Calculated properties

According to binary-encounter-Bethe (BEB) theory on G0W0 levels//ωB97X-D3(BJ), gaseous Al(SH)3 (name: tris(sulfanyl)aluminium) (remark: not checked against measurements) has an electron impact energy at maximum σ_ion of 60 eV.

At the binary-encounter-Bethe (BEB) theory on G0W0 levels//ωB97X-D3(BJ) level, gaseous BHF (name: fluorohydridoboron) (remark: not checked against measurements) shows an electron impact energy at maximum σ_ion of 88 eV.

At the binary-encounter-Bethe (BEB) theory on G0W0 levels//ωB97X-D3(BJ) level, gaseous GeCl(OH)3 (name: chlorotrihydroxygermane) (remark: not checked against measurements) shows an electron impact energy at maximum σ_ion of 84 eV.

At the binary-encounter-Bethe (BEB) theory on G0W0 levels//ωB97X-D3(BJ) level, gaseous SeH(NEt2) (name: (diethylamido)hydridoselenium) (remark: not checked against measurements) shows an electron impact energy at maximum σ_ion of 69 eV.

At the binary-encounter-Bethe (BEB) theory on G0W0 levels//ωB97X-D3(BJ) level, gaseous In(NH2)3 (name: triamidoindium) (remark: not checked against measurements) shows an electron impact energy at maximum σ_ion of 78 eV.

At the binary-encounter-Bethe (BEB) theory on Hartree-Fock orbitals with an ωB97M-V threshold level, gaseous S(OiPr)2 (name: diisopropoxosulfur) (remark: not checked against measurements) shows an electron impact energy at maximum σ_ion of 80 eV.

At the binary-encounter-Bethe (BEB) theory on G0W0 levels//ωB97X-D3(BJ) level, gaseous BaCl (name: barium monochloride) (remark: not checked against measurements; too low, as an outer core shell is left out) shows an electron impact energy at maximum σ_ion of 40 eV.

According to binary-encounter-Bethe (BEB) theory on G0W0 levels//ωB97X-D3(BJ), gaseous Si(allyl)Me3 (name: (allyl)trimethylsilane) (remark: not checked against measurements) has an electron impact energy at maximum σ_ion of 69 eV.

According to binary-encounter-Bethe (BEB) theory on G0W0 levels//ωB97X-D3(BJ), gaseous Ge(SH)2 (name: bis(sulfanyl)germanium) (remark: not checked against measurements) has an electron impact energy at maximum σ_ion of 56 eV.